r²SCAN+rVV10 predicts that epitaxial Cu strained to the in-plane lattice of Ni(100) has an ε = (a<sub>∥</sub> − a<sub>0</sub>)/a<sub>0</sub>, with a<sub>0</sub> from the film's own fcc (100) of -2.7 %. r²SCAN+rVV10 predicts that epitaxial Pt strained to the in-plane lattice of Nb(100) has an ε = (a<sub>∥</sub> − a<sub>0</sub>)/a<sub>0</sub>, with a<sub>0</sub> from the film's own fcc (100) of 18.7 % and an in-plane misfit strain with respect to bcc (100) of the same atomic volume (positive in tension) of 5.7 %. r²SCAN+rVV10 predicts that epitaxial Pd strained to the in-plane lattice of Pt(110) has an ε = (a<sub>∥</sub> − a<sub>0</sub>)/a<sub>0</sub>, with a<sub>0</sub> from the film's own fcc (110) of 0.9 %. r²SCAN+rVV10 gives epitaxial Os strained to the in-plane lattice of Ru(0001) a biaxial coherency strain relative to the film's own unstrained hexagonal close-packed (0001) plane (positive in tension) of -1.2 %.